crystal  space group  system  method  remark  result
bare Ru(0001)  -  pivalic acid adsorbed, 1.01 nm² cell, gas at 10 Pa  transition-state theory on optB88-vdW//r2SCAN+rVV10  not checked against measurements  log10 of the equilibrium fractional coverage by the intact molecule, ignoring reactions (250 °C) -2.9
single Zr atom on freestanding monolayer h-BN with a single B vacancy whose 3 rim atoms are exchanged for O  -  -  HSE06+rVV10 on r2SCAN+rVV10 geometries  not checked against measurements; the highest hop lies on one face, not in the crossing; assumes that the spin changes freely  barrier to pass through the sheet from its deepest site 1.68 eV
SiCl4 adsorption complex on OH-covered amorphous InGaZnO4, with 6.9 OH groups/nm²  -  adsorbed as the whole molecule, 0.86 per square nanometre  RPA+rSE@PBEsol//r2SCAN+rVV10  not checked against measurements; one small patch, and a learned potential made the glass; the surface is metastable, as it has a lower form; at best metastable, as a reacted form is lower in r2SCAN+rVV10  adsorption energy (negative if bound) -1.18 eV
Pca2_1 HfO2 (101) slab in vacuum (8 cation layers)  -  in-plane lattice biaxially strained by +3%, c is the polar axis, negative face decorated with H⁺ and positive face with OH⁻, each at 1 per 39 Å²  r2SCAN+rVV10  not checked against measurements; sensitive to the arrangement of H; the k-mesh can miss a band edge  electron affinity (from the bulk band edge, polarization's positive face) 2.84 eV; electron affinity (from the bulk band edge, polarization's negative face) 1.08 eV
silicon (100) surface, 2×1 dimer reconstruction, with one hydrogen atom on each dimer atom  -  reaction GeCl4 → GeCl3* + Cl*, simulation cell cross-section 1.18 nm²  optB88-vdW//r2SCAN+rVV10  r2SCAN+rVV10 missed its lab check on barriers  activation barrier (from the adsorbed state) 2.05 eV; transition-state energy (relative to the separated reactants) 1.60 eV
uncharged aqueous species [TiBr(OH)3(H2O)2]  -  distorted octahedral structure, 2S + 1 = 1  ωB97M-V/SMD//B3LYP-D4 with no outer waters  -  intrinsic atomic orbital charge on Ti 1.41 e; intrinsic atomic orbital charge on the Br ligand -0.65 e; mean intrinsic atomic orbital charge per hydroxide ligand -0.35 e; mean intrinsic atomic orbital charge per water ligand 0.14 e; intrinsic atomic orbital charge on the most positive H 0.435 e
F2/monoclinic ZrO2(-111) adsorption system, bare surface  -  coverage 0.75 per nm², reacted: split into 2 × F (on Zr), 1 F-F bond opened  HSE06-D3//r2SCAN+rVV10  not checked against measurements  reactive adsorption energy from the gas (negative if exothermic) -4.04 eV
R3m-phase InGaZnO4 doped on the Zn site at Ta/(Ta + Zn) = 25 at.% (3.1×10²¹ Ta atoms/cm³)  -  non-SOC calculation, crystal with distinct Ga and Zn layers, ordered array of charge-neutral dopants, local symmetry Cs, undoped lattice constants from r2SCAN  TASK on r2SCAN geometries  not checked against measurements; another form is close in energy, and other methods may prefer it; dopant states pin the Fermi level, so the carrier count is an estimate  Fermi level above the conduction band edge (undoped host with as many electrons in rigid bands) 2.359 eV; density of states at the Fermi level (undoped host with as many electrons in rigid bands) 4.5e+21 per eV per cm³
tetragonal SrTiO3(001) exposing a bare SrO surface plane  -  etch step PF3(g) → F (on 3 Sr and 1 Ti) + PF2 (on 1 O and 2 Sr) (PF3 breaking its P-F bond), 1.21 nm^2 surface supercell  r2SCAN+rVV10  not checked against measurements; the path starts from an adduct; the saddle covers only a later part of the step; the saddle may be that of another motion  activation barrier (from the start of the path) 0.10 eV; transition-state energy (relative to the separated reactants) -2.77 eV; overall barrier (largest rise from any state to a later one) 0.10 eV
2H-tungsten disulfide  P63/mmc  carbon substituting for sulfur (CS), 2H polytype, at the measured lattice, charge 0, atom: W with 1 C at 2.02 Å and 5 S at 2.41 to 2.44 Å, 2.0 Å from the defect  r²SCAN  -  Bader charge of W (ground state) 1.45 e; change in the Bader charge of W (from the perfect crystal) 0.07 e
a single Mo adatom on Co(0001) with Ru in a quarter of its top layer  -  -  RPBE  the same calculation in r2SCAN+rVV10 missed its lab check on metal adatoms; the added element's arrangement is assumed  adsorption energy from the free atom (negative if bound) -3.942 eV
amorphous Al2O3 with a surface OH density of 7.2 nm⁻²  -  surface O atom (bonded to Mo of the adsorbate; 2.0 Å above the adsorbate-free surface's top heavy atom) beside reacted MoF6 (split into F5MoO (with O from the slab, with no bond to the surface) and F (on Al)), adsorbed at an areal density of 0.90/nm²  r2SCAN ΔSCF on r2SCAN+rVV10 geometries  its lab check passed, but had no case like this; one small patch, and a learned potential made the glass; the surface is metastable, as it has a lower form; includes a rearrangement of the slab; other products may be lower  initial-state part of the O 1s shift (relative to the substrate's own line) 1.98 eV
cubic molybdenum  Im-3m  interstitial boron atom at the 71° 1/2⟨111⟩ dislocation (mixed character), 1/2⟨111⟩(110) slip system, dislocation line along ⟨111⟩, one defect every 8.1 Å along the dislocation  r2SCAN on PBEsol geometries  this method missed its lab check in other metals  binding energy to the dislocation (positive if they attract) 2.27 eV
gas-phase ion-pair formation e⁻ + ZnMe(iBu) → ZnMe⁻ + iBu⁺ (rearranged) + e⁻  -  -  ωB97M-V//ωB97X-D3(BJ)  not checked against measurements  thermochemical threshold energy at 0 K 8.54 eV
adsorbed N2 on β-Ga2O3(010) after fluorination to 2.9 terminal plus 8.7 bridging F per nm²  -  adsorbed as the whole molecule, 0.73 per square nanometre  HSE06-D3//r2SCAN+rVV10  not checked against measurements; the surface is metastable, as it has a lower form  adsorption energy (negative if bound) -0.34 eV
bare Cu(111) vs. a-SiO2 (4.1 OH/nm²)  -  initial uptake of HfCl4 after the inhibitor 1,2,4-triazole (100 Pa; a full layer wherever it stays), precursor partial pressure 10 Pa  transition-state theory on rev-vdW-DF2//r2SCAN+rVV10 (no better than guessing on published processes)  this method missed its lab check on sticking probabilities; first steps on ideal surfaces, not a film's selectivity; one patch of a glass that a learned potential made; the slab has a lower form; this approach missed its lab check on selectivity; uptake on Cu(111) is rough  log10 of the uptake rate on Cu(111) over that on SiO2 (150 °C) 0.1